formula & space group & theory & result \\
\hline
SrSnSiS$_{4}$ & P2$_{1}$/m & DFT-r2SCAN & nearest neighbours (Si–S) 2.08 Å; nearest neighbours (Sn–S) 2.82 Å; nearest neighbours (Sr–S) 2.94 Å \\
La$_{4}$FeAg & C2/c & DFT-r2SCAN & nearest neighbours (La–Fe) 2.90 Å; nearest neighbours (La–Ag) 3.23 Å \\
MnPdAs & Pm & DFT-r2SCAN & nearest neighbours (Mn–As) 2.45 Å; nearest neighbours (Pd–As) 2.63 Å \\
Y$_{2}$Pd$_{2}$Cu & C2/m & DFT-r2SCAN & nearest neighbours (Pd–Cu) 2.52 Å; nearest neighbours (Y–Pd) 2.86 Å; nearest neighbours (Y–Cu) 2.90 Å \\